Computed values

HfNi2Sb (10-10) (P6_3/mmc), 3.6 Å film
functional: DFT-PBEsol
workfunction: 3.84 eV

Mg2PCl (11-20) (P-6m2), 11.2 Å film
functional: PBE0@PBE
EA: 2.77 eV

Nb2WVO8 (Cmm2), (010) surface, 3.4 Å film
functional: HSE03
remark: not the ground state
computed energy gap: 0.00 eV

fcc Co, Mn_{Co}, 12.5% Mn
functional: DFT-PBEsol
remark: doubtful
average DOS within approximately ±0.4 eV of the Fermi level: 1.323 states/eV per atom

Bi2V2O7Cl (P1), far pair
functional: DFT-PBEsol
computed maximum gap around the Fermi energy: 1.783 eV
computed energy separation between the highest filled and lowest empty states: 0.174 eV

LiNbO3-type MgSiO3
functional: SevenNet-l3i5+D3(BJ) (machine-learned potential)
G_Hill: 124.5 GPa
E_VRH: 315.2 GPa
elastic tensor component C11: 433.6 GPa
elastic tensor component C12: 167.4 GPa
elastic tensor component C13: 122.0 GPa
elastic tensor component C33: 346.2 GPa
experimental value: MgSiO3 (enstatite, orthorhombic pyroxene): shear modulus = 75.7 GPa (298 K, isotropic average); MgSiO3 (phase not stated): Young's modulus = 90 GPa (ceramic)

Fe2PdNi (P4/mmm), Co_{Ni}, 12.5% Co
functional: DFT-PBEsol
average DOS within approximately ±0.4 eV of the Fermi level: 0.802 states/eV per atom
spin polarization ratio near the Fermi energy: -42.39 %
net spin magnetization integrated over the cell: 52.18 μB
maximum site-projected spin moment: 2.736 μB

YScN2 (P4/mmm), (110) surface, 16.6 Å film
functional: WC
workfunction: 2.97 eV